First-principles data

Formula & Symmetry & Method & Remark & Result \\
\hline
CuMoN2Na & P-4m2 & PET-OMAD-S (machine-learned potential) & - & atomic volume 14 Å³/atom \\
NZr2 & P4_2/mnm & LDA & doubtful: it includes the strain energy of another functional's geometry & E_f -1.5 eV per atom \\